{"formula": "Pt2Pd2SeS3(1 0 0) slab", "sg": "P-4m2", "xc": "r²SCAN+rVV10", "work function Φ [eV]": 5.64}
{"formula": "fluorite-type CuAl2", "sg": "Fm-3m", "lab value": "CuAl2 (θ, I4/mcm): density 4.36 g/cm³", "xc": "r2SCAN meta-GGA", "ρ_calc [g/cc]": 4.14, "energy above the lowest-energy combination of other phases [meV per atom]": -51, "cohesive energy Ec [eV/atom]": 3.90, "N(EF) [per eV per atom]": 0.27}
{"formula": "MgLi2Cl4", "sg": "Fd-3m", "xc": "r2SCAN meta-GGA", "magnetic moment [Bohr magnetons per atom]": 0.00}
{"formula": "Sc8CuK7Cl16F16", "sg": "Fmm2", "xc": "r2SCAN meta-GGA", "magnetic moment [Bohr magnetons per atom]": 0.00}